CoNi2CuAl4 [P4mm]
functional: PBEsol+DMFT
largest lasting moment of a d shell in the paramagnet: 0.278 μB
largest instantaneous moment of a d shell: 1.326 μB

InGa2Sb3(1 1 0) [Cmc2_1], 8.6 Å film
functional: vdW-DF-cx
remark: doubtful: it includes the strain energy of another functional's geometry
surface energy: 0.51 J/m2

Ta2Co [I4/mcm], point defect Na_Ta, 1 in 16
functional: r2SCAN+SOC
density of states within about 0.4 eV of the Fermi level: 0.898 states/eV per atom

SrAsH [P2_1/m], neutral point defect V_As, 48-atom cell, from the pure elements
functional: HSE06
remark: doubtful: it includes the strain energy of another functional's geometry
defect formation energy: 2.31 eV